formula, symmetry, case, experimental value, theory, result
Sr2GaSbO6, I4/m, -, density 6.22 g/cm³ (tetragonal), r2SCAN, ρ_calc 6.30 g/cm³; formation energy with respect to competing phases -13 meV atom⁻¹; cohesive energy 5.07 eV/atom
Sr2BeO3, "Cmce, No. 64", -, -, r²SCAN+rVV10, ρ_calc 4.91 g/cm³; formation energy with respect to competing phases 7 meV atom⁻¹; cohesive energy 5.75 eV/atom
Cu2Al2TeS3, C2, -, -, r2SCAN, ρ_calc 4.14 g/cm³; formation energy with respect to competing phases 46 meV atom⁻¹; cohesive energy 4.05 eV/atom
SrCuZn(PO4)2, P-1, -, -, r2SCAN, ρ_calc 4.45 g/cm³; formation energy with respect to competing phases 14 meV atom⁻¹; cohesive energy 5.15 eV/atom
Lu2HgO4, "C2/m, No. 12", -, -, r2SCAN, ρ_calc 10.39 g/cm³; formation energy with respect to competing phases 17 meV atom⁻¹; cohesive energy 5.78 eV/atom
pyrophanite (MnTiO3), "R-3, No. 148", -, density 4.54 g/cm³ (298 K), r²SCAN+U+rVV10, ρ_calc 4.63 g/cm³; formation energy with respect to competing phases -41 meV atom⁻¹
Cu11Mn13O32, "C2/m, No. 12", -, -, r²SCAN+U, ρ_calc 5.54 g/cm³; formation energy with respect to competing phases 20 meV atom⁻¹; D(E_F) 0.02 per eV per atom
Li4Cu3Mn5O16, C2/m, -, -, r2SCAN, ρ_calc 4.57 g/cm³; cohesive energy 4.64 eV/atom; D(E_F) 0.171 per eV per atom
Sr7Al12ReO24Se2, "R3m, No. 160", -, -, r2SCAN, ρ_calc 3.49 g/cm³; formation energy with respect to competing phases 120 meV atom⁻¹; cohesive energy 6.01 eV/atom
Y3Sc2Zr3N8, "R-3m, No. 166", -, -, r2SCAN, ρ_calc 6.04 g/cm³; formation energy with respect to competing phases 19 meV atom⁻¹; cohesive energy 6.76 eV/atom; D(E_F) 0.22 per eV per atom
B4C, "Cm, No. 8", -, "B4C (R-3m): density 2.51 g/cm³ (over 99% pure), cohesive energy 3020 kJ/mol", r2SCAN, ρ_calc 2.54 g/cm³; formation energy with respect to competing phases -41 meV atom⁻¹; cohesive energy 6.58 eV/atom
AlSiPo, "R-3m, No. 166", -, -, r2SCAN, ρ_calc 4.97 g/cm³; formation energy with respect to competing phases 34 meV atom⁻¹; cohesive energy 3.62 eV/atom
L11 PtCu, R-3m, -, "PtCu (rhombohedral mineral, R-3m): density 15.63 g/cm³ (calculated from X-ray cell)", r2SCAN, ρ_calc 15.77 g/cm³; formation energy with respect to competing phases -24 meV atom⁻¹; cohesive energy 4.97 eV/atom; D(E_F) 0.38 per eV per atom
Ag2CdIn2S5, "I-42d, No. 122", -, -, r2SCAN, ρ_calc 4.82 g/cm³; formation energy with respect to competing phases 2 meV atom⁻¹; cohesive energy 3.26 eV/atom
LaCu2Bi2, "Cmcm, No. 63", nonmagnetic calculation, -, r²SCAN+rVV10, ρ_calc 9.72 g/cm³; cohesive energy 3.97 eV/atom; D(E_F) 0.267 per eV per atom
Ba2In5As5, "Pnma, No. 62", -, -, r²SCAN+rVV10, ρ_calc 5.98 g/cm³; formation energy with respect to competing phases -5 meV atom⁻¹; cohesive energy 3.49 eV/atom
Mg8CrIr7F48, "R-3, No. 148", -, -, HSE06, ρ_calc 4.91 g/cm³; formation energy with respect to competing phases 4 meV atom⁻¹
K9Ta10O30, "P-1, No. 2", -, -, r2SCAN, ρ_calc 6.94 g/cm³; formation energy with respect to competing phases 28 meV atom⁻¹; cohesive energy 6.41 eV/atom; D(E_F) 0.28 per eV per atom
Ca2NiGe2, "C2/m, No. 12", -, -, PBEsol, ρ_calc 4.69 g/cm³; formation energy with respect to competing phases 3 meV atom⁻¹; D(E_F) 0.48 per eV per atom
Ge5Te6, "R-3m, No. 166", -, -, r2SCAN, ρ_calc 6.13 g/cm³; formation energy with respect to competing phases 46 meV atom⁻¹; cohesive energy 3.02 eV/atom; D(E_F) 0.53 per eV per atom
MgCl6, "P-1, No. 2", -, -, r²SCAN+rVV10, ρ_calc 2.33 g/cm³; formation energy with respect to competing phases 56 meV atom⁻¹; cohesive energy 2.40 eV/atom
CoOs2B2, "P4/mbm, No. 127", -, -, r2SCAN, ρ_calc 15.71 g/cm³; formation energy with respect to competing phases 193 meV atom⁻¹; cohesive energy 6.65 eV/atom; D(E_F) 0.35 per eV per atom
Ti5MoN6, "C2/m, No. 12", -, -, r2SCAN, ρ_calc 6.07 g/cm³; formation energy with respect to competing phases 34 meV atom⁻¹; cohesive energy 6.49 eV/atom; D(E_F) 0.44 per eV per atom
Sc2Ta2C3, "R-3m, No. 166", -, -, r2SCAN, ρ_calc 8.62 g/cm³; formation energy with respect to competing phases 11 meV atom⁻¹; cohesive energy 7.42 eV/atom; D(E_F) 0.20 per eV per atom